Within GGA-PBEsol, Rb2GeF2Cl4 (I4/mmm) is found to have a lowest optical-branch frequency at the BZ center (negative for an imaginary mode) of -35.22 cm⁻¹, an average high-frequency dielectric constant of 2.590, a direction-averaged n(0) of 1.609 and a linear birefringence (e-ray index minus o-ray index) of -0.098. Within GGA-PBEsol, Mg3Hg2SSe4 (R3m) is found to have a lowest optical-branch frequency at the BZ center (negative for an imaginary mode) of 19.37 cm⁻¹. hexagonal Cd2Nb (P6/mmm, no. 191) was studied in MACE-MPA-0 (machine-learned potential), where its lowest optical-branch frequency at the BZ center (negative for an imaginary mode) equals 38.28 cm⁻¹. B1 zinc monoxide (+1% uniaxial strain along [001], other dimensions held) was studied in DFT-LDA, where its lowest optical-branch frequency at the BZ center (negative for an imaginary mode) equals 209.5 cm⁻¹. Within SevenNet-0 (machine-learned potential), rhombohedral LaBaTe2 (R-3m, no. 166) (+1% biaxial strain in the (0001) plane) is found to have a lowest optical-branch frequency at the BZ center (negative for an imaginary mode) of 57.98 cm⁻¹. rhombohedral Ga2AsBi (R3m, no. 160) was studied in r2SCAN meta-GGA (remark: metallic, and in good metals electrons carry most of the heat; the lattice part leaves out scattering by electrons, so may be too high), where its lowest optical-branch frequency at the BZ center (negative for an imaginary mode) equals 42.96 cm⁻¹ and its basal-plane (⊥ c) lattice thermal conductivity at T = 300 K equals 12.75 W/(m K). rhombohedral SnCuS3 (R-3, no. 148) (-0.75% uniaxial strain along [0001]) was studied in rVV10, where its lowest optical-branch frequency at the BZ center (negative for an imaginary mode) equals 54.35 cm⁻¹. Within GGA-PBEsol, TiPdIn (Cmcm) is found to have a lowest optical-branch frequency at the BZ center (negative for an imaginary mode) of 97.10 cm⁻¹. trigonal WNbSe3Te (P3m1, no. 156) was studied in rVV10, where its lowest optical-branch frequency at the BZ center (negative for an imaginary mode) equals 19.31 cm⁻¹. orthorhombic In2Al2P3Bi (Amm2, no. 38) was studied in PET-OMat-S (machine-learned potential), where its lowest optical-branch frequency at the BZ center (negative for an imaginary mode) equals 37.11 cm⁻¹, its average lattice thermal conductivity at 300 K equals 8.112 W/(m K) and its average κL at 300 K (isotopically pure) equals 8.118 W/(m K). tetragonal NbTa2Si2 (P4/mbm, no. 127) was studied in HISS, where its lowest optical-branch frequency at the BZ center (negative for an imaginary mode) equals 68.63 cm⁻¹. hexagonal InPd2Sr (P63/mmc, no. 194) was studied in PET-OMat-S (machine-learned potential), where its lowest optical-branch frequency at the BZ center (negative for an imaginary mode) equals 38.25 cm⁻¹. BaRuAs (P4/nmm) (on the lattice of BaRuP) was studied in MACE-MPA-0 (machine-learned potential), where its lowest optical-branch frequency at the BZ center (negative for an imaginary mode) equals 57.13 cm⁻¹. cassiterite (tin(IV) oxide) was studied in HSE06 hybrid DFT, where its lowest optical-branch frequency at the BZ center (negative for an imaginary mode) equals 129.2 cm⁻¹. Au4Zn3 (I4/mmm) was studied in GGA-PBEsol, where its lowest optical-branch frequency at the BZ center (negative for an imaginary mode) equals 41.90 cm⁻¹. tetragonal Zn2HgBeS4 (I-42m, no. 121) was studied in r2SCAN meta-GGA, where its lowest optical-branch frequency at the BZ center (negative for an imaginary mode) equals 61.12 cm⁻¹, its average high-frequency dielectric constant equals 6.047, its direction-averaged n(0) equals 2.459 and its linear birefringence (e-ray index minus o-ray index) equals -0.100. Within PBEsol+D3(BJ), orthorhombic BiNO2F6 (Cmmm, no. 65) (remark: doubtful: it relaxed to a cell whose proportions differ from the given one's by over 8%) is found to have a lowest optical-branch frequency at the BZ center (negative for an imaginary mode) of -43.81 cm⁻¹. Within r²SCAN+rVV10, tetragonal NiMnSe2 (P-4m2, no. 115) (remark: doubtful: it relaxed to a cell whose proportions differ from the given one's by over 8%) is found to have a lowest optical-branch frequency at the BZ center (negative for an imaginary mode) of 76.25 cm⁻¹. Within GFN1-xTB (tight binding), orthorhombic SnSi3 (Imm2, no. 44) is found to have a lowest optical-branch frequency at the BZ center (negative for an imaginary mode) of 36.07 cm⁻¹. Within r2SCAN meta-GGA, tetragonal Ga2Co2Sr (I4/mmm, no. 139) is found to have a lowest optical-branch frequency at the BZ center (negative for an imaginary mode) of 105.2 cm⁻¹. Within SevenNet-l3i5 (machine-learned potential), VRh (Cmmm) (+1.6% uniaxial strain along [001]) is found to have a lowest optical-branch frequency at the BZ center (negative for an imaginary mode) of 76.87 cm⁻¹. tetragonal RuNb5 (P4/mmm, no. 123) (+0.8% uniaxial strain along [100]) was studied in r2SCAN meta-GGA, where its lowest optical-branch frequency at the BZ center (negative for an imaginary mode) equals 77.53 cm⁻¹. ZrTa2Ti3 (P4/mmm) was studied in SevenNet-0 (machine-learned potential) (remark: doubtful: it relaxed to a cell whose proportions differ from the given one's by over 8%), where its lowest optical-branch frequency at the BZ center (negative for an imaginary mode) equals 48.87 cm⁻¹. Within HSE06 hybrid DFT, tetragonal Pb2SSe (I-42d, no. 122) is found to have a lowest optical-branch frequency at the BZ center (negative for an imaginary mode) of -32.17 cm⁻¹.